First-principles data

1. Ni2CuIn2 [P3m1], (11-20) facet, 8.4-Å-thick slab: DFT (r2SCAN) computed E_gap 0.0 eV
2. NaCl-type InAs, Li on the In site (Li_In), site fraction 1/16: DFT (r2SCAN) (remark: doubtful) substitution energy -0.1 eV
3. W4Rh5Zn [P4/mmm]: OFR2 DOS within ~0.4 eV of E_F 0.521 states/eV per atom
4. ordered MoS0.5SeTe0.5 [Cm], two-dimensional crystal, 2L: mTASK (remark: doubtful) IP 5.1 eV
5. La3GeS2 [Immm], (001) facet, 18.8-Å-thick slab: rMS-RPBEl (remark: doubtful: it includes the strain energy of another functional's geometry) surface formation energy 0.7 J/m^2
6. Pd2B [Pnnm], (001) facet, 7.8-Å-thick slab: hybrid DFT (HSE06) DOS within ~0.2 eV of E_F 0.323 states/eV per atom
7. Sc3RuRh2Ga3 [P-62m]: BEEF-vdW (remark: doubtful: it includes the strain energy of another functional's geometry) E_form -0.8 eV atom⁻¹
8. ordered In0.25Al0.75As0.5P0.5 [Pmm2]: DFT (r2SCAN) incompressibility 78 GPa
9. MgCuHfO4 [Imma]: DFT-PBEsol V/N 11 A^3/atom
10. ThCr2Si2-type BaRu2As2: PET-OMAD-S (machine-learned potential) E_form -0.7 eV atom⁻¹
11. RaCd2P2 [P-3m1], (11-20) facet, 11.0-Å-thick slab: DFT (r2SCAN) conduction band minimum below the vacuum level 3.0 eV
12. Ti3W2Zn [P4/mmm], (110) surface, 9.0 Å film: rev-vdW-DF2 DOS within ~0.2 eV of E_F 1.349 states/eV per atom
13. Ba4Al [I4/m]: DFT (r2SCAN) cell parameter a 11.07 Å, c 4.290 Å, mass density 3.639 g/cm3, average nearest-neighbour interatomic distance 3.535 Å, average bond length from Al to its 8 closest atoms 3.535 Å
14. L12 LaSn3 [Pm-3m], neutral Sn vacancy, 32-atom cell, Sn-rich: DFT (r2SCAN) (remark: doubtful: it includes the strain energy of another functional's geometry) formation enthalpy 0.4 eV
15. YMn2PN [Cmcm]: HSE12s largest local magnetic moment (spin contribution) 3.565 μB
16. BaAu3Ge [P4/nmm]: DFT-PBEsol E_form -0.5 eV atom⁻¹
17. In2GaTe3 [I4/mmm], (100) facet, 6.4-Å-thick slab: DFT (r2SCAN) surface formation energy 0.3 J/m^2
18. SrNi2Si2N [I4/mmm], La on the Sr site (La_Sr), site fraction 1/5: SOGGA11 DOS within ~0.4 eV of E_F 0.377 states/eV per atom
19. TaNi2Al, (110) slab, thickness ~13 Å, Pt replacing the outermost Ni atoms: hybrid DFT (HSE06) DOS within ~0.2 eV of E_F 0.321 states/eV per atom
20. Ac4CoCl5 [C2/m], neutral Ac interstitial, 30-atom cell: MVS (remark: doubtful: the cells may be in different spin or electronic states, so their differences needn't come from the stated change) DOS within ~0.4 eV of E_F 0.389 states/eV per atom
21. Ti4InBiN2 [P-6m2]: DFT (r2SCAN) V/N 15 A^3/atom
22. TiNbGe [P-62m], neutral Nb vacancy, 27-atom cell: DFT (r2SCAN) DOS within ~0.4 eV of E_F 0.564 states/eV per atom
23. Ca5Ag4Zn [P4/mmm]: PET-OMat-S (machine-learned potential) E_form -0.3 eV atom⁻¹
24. NiSbO2 [C222_1], neutral O vacancy defect (Vac_O), 32-atom supercell, elemental reference states: DFT-PBEsol formation enthalpy 2.2 eV